{"formula": "macedonite (PbTiO3)", "case": "Ag-for-Ti substitution, 1 in 8", "xc": "SCAN+rVV10", "remark": "doubtful: the moment doesn't fit the electron count, so bands are partly filled on this k-mesh", "total spin magnetic moment of the cell [Bohr magnetons]": 0.852, "largest single-site spin moment (m_max) [Bohr magnetons]": 0.373}
{"formula": "MgTiCu4In2", "sg": "P4/mmm", "case": "neutral In-on-Cu antisite defect, 32-atom cell", "xc": "DFT (r2SCAN)", "remark": "doubtful: the result may have an error that comes from the set-up or the analysis", "mean outward relaxation of the nearest neighbours around the defect [Å]": 0.060}
{"formula": "CdHg4Zn2Te7", "sg": "Imm2", "case": "Se-for-Te substitution (site 3 of 7), 1 in 14", "xc": "r²SCAN+D3(BJ)-ATM", "theoretical highest occupied to lowest unoccupied eigenvalue gap [eV]": 0.180}
{"formula": "ZrMoO4", "sg": "Cmmm", "case": "(100) face, 13.4 Å film", "xc": "DFT (r2SCAN)", "total magnetic moment per atom [μB/atom]": 0.3}